First-principles data

According to hybrid DFT (HSE06), InAl4P5 [R3m] (at 4.5 GPa) (remark: without LO-TO splitting) has a top optical phonon of 504 cm⁻¹. According to DFT-PBEsol, IrSnTe₄ [C2/m] (uniaxial strain ∥ [001]: +4.5%) (remark: without LO-TO splitting) has a top optical phonon of 169 cm⁻¹.